Simulation summary

Q: What does PBE0-D3(BJ) give for gaseous Co(dmae)3 (dmae: 2-dimethylaminoethoxo) (remark: a ground state's spin is unsure)?
A: The energy of the quintet relative to the triplet is -12.8 kJ/mol and the relative energy of the broken-symmetry singlet (triplet = 0) is 26.1 kJ/mol.

Task: estimate the ωB97M-V//PBE0-D3(BJ) result for gaseous TaF (remark: spin-orbit coupling is treated only roughly).
Answer: energy of the quintet relative to the triplet 60.7 kJ/mol and relative energy of the broken-symmetry singlet (triplet = 0) 36.0 kJ/mol

Task: estimate the PW6B95-D3(BJ)//ωB97X-D3(BJ) result for gaseous Co(CH3N(CH3)CH2CHN(CH3)CH3)Cl2 (remark: spin-contaminated).
Answer: energy of the quintet relative to the triplet 35.6 kJ/mol